Calculated properties

With HSE, we obtain for ordered Cs0.5Rb0.5CdSb0.5As0.5 (P1) an energy relative to the Imm2 order of 0.666 meV/atom.